Crystal & Space group & Case & Theory & Remark & Result \\
\hline
Li3 O6 Sb1 Zn2 & C2/m, #12 & - & r2SCAN & - & calculated energy gap 3.35 eV \\
S2 Te1 Zn3 & Cc, #9 & point defect Zn_i & the study of a defect (r2SCAN, against HSE06's band edges) & - & formation energy of the defect with the Fermi level at mid-gap, under growth conditions that favour it 2.08 eV; interstitial E_f at E_F = E_g/2 (elemental chemical potential) 2.08 eV \\
Bi4 S9 Sb2 & C2/c, #15 & - & HSE06 & - & calculated energy gap 1.92 eV \\
Lu2 Mg1 Te4 & Fd-3m, #227 & - & the study of doping limits (r2SCAN, against HSE06's band edges) & - & E_C − E_F at the n-type doping limit -0.74 eV; p-type doping limit above the VBM -0.21 eV; lower of the n-type and p-type doping limits -0.74 eV \\
Ni1 Sr4 Zn3 & Pmm2, #25 & - & PBEsol & - & bulk modulus K 28 GPa \\
Nd5 Ni1 S4 & C2/m, #12 & - & r2SCAN & 4f moments left out & magnetization M 0.00 μB/atom \\
Co1 Ge1 Ta4 & P4/mcc, #124 & - & r2SCAN & - & mass density 14.66 g cm⁻³; energy relative to competing phases 32 meV atom⁻¹; cohesive energy of the solid 7.04 eV atom⁻¹; total DOS at the Fermi energy 0.59 per eV per atom \\
Ga1 O4 Ta1 (110) & Pnc2, #30 & - & band alignment (HSE06, as a correction to r2SCAN) & - & CBO with respect to cubic SiC (HSE06) 0.41 eV; hole barrier height Φ_h from cubic-phase SiC (HSE06) 2.45 eV; min(CBO, VBO) vs. cubic SiC (HSE06, most stable face) 0.41 eV \\
Zr6Cr7 & R-3m & - & PBEsol & - & volume 15.8 Å³ per atom \\
C5 Hf4 Nb1 & R-3m, #166 & dilute O solute & r2SCAN & - & E_sol(O_C) -4.53 eV; enthalpy of solution of O substituting for C at the solubility limit 0.19 eV; O_C defect relaxation volume ΔV_rel -1.1 Å3 \\
O12 Sr3 V5 (110) & Ia-3d, #230 & - & r2SCAN+U & with the NH3 split & ΔE_ads(NH3) at a metal/metalloid cation site -1.59 eV \\
B1 P2 Ru3 Sc3 & P-62m, #189 & - & r2SCAN & - & formation energy from the elements -1.15 eV atom⁻¹ \\
monoclinic tridymite (SiO2) & Cc, #9 & point defect P_i & r2SCAN & - & ΔV on adding one P atom 34.8 Å3; net cell magnetic moment change ΔM for one added P atom 1 μ_B \\
Cu3Ti-type Cu3Sn (001) & - & - & r2SCAN & on (001), nearest to Cu & r2SCAN activation energy for dissociation of adsorbed CO2 1.44 eV; r²SCAN barrier height E_b for dissociative chemisorption of gaseous CO2 1.355 eV; r2SCAN final-state (FS) energy of CO2 split into neighbouring adsorbates 1.12 eV; transition-state (TS) energy for CO2 splitting at the r2SCAN level 1.35 eV \\
Sc30Ta6(CN)N35 & Cm & no spin & r2SCAN & - & formation energy from the elements -1.99 eV atom⁻¹ \\
Pt1 Sc3 Zn2 & P-3m1, #164 & - & r2SCAN & - & formation energy from the elements -0.74 eV atom⁻¹ \\
K1 Nb2 O6 Sr1 & Fm-3m, #225 & - & r2SCAN & - & volume 12.9 Å³ per atom \\
P1 Si1 Y2 (010) & Cmcm, #63 & - & r2SCAN+rVV10 & - & surface energy per unit area 1.16 J/m² \\
Al2 Fe3 Si1 (10-12) & P-3m1, #164 & - & BEEF-vdW, on RPBE's structures & - & BEEF-vdW hydrogen adsorption energy E_ads -0.58 eV; BEEF-vdW nitrogen adsorption energy E_ads -1.27 eV; BEEF-vdW adsorption energy difference (H minus N) 0.68 eV \\
Ga1 Ti2 W1 & P4/mmm, #123 & - & r2SCAN & - & volume 15.8 Å³ per atom \\
Fe3 Ni1 Si1 (111) & P213, #198 & - & r2SCAN & - & adsorption energy E_ads of O at the r2SCAN level -1.754 eV \\
Cu3 I6 Mn1 O18 & P-1, #2 & - & r2SCAN & - & formation energy from the elements -0.45 eV atom⁻¹ \\
LaY3Mn4Si4 & P4mm & - & r2SCAN & - & volume 20.1 Å³ per atom \\
BaCoN & Pnma & neutral N vacancy, N-rich & r2SCAN & - & formation energy E_f 2.88 eV \\